An O atom (bonded to 1 In and 2 Ga at 1.81 to 2.04 Å) in amorphous indium gallium zinc oxide with an atomic ratio of In:Ga:Zn = 1:4:1 (non-defective cell, melt-quench realization 5) was studied in HSE06 on r2SCAN geometries (remark: such values missed their lab check; a learned potential made the glass), where its nuclear quadrupole coupling constant C_Q of ¹⁷O equals 4.47 MHz.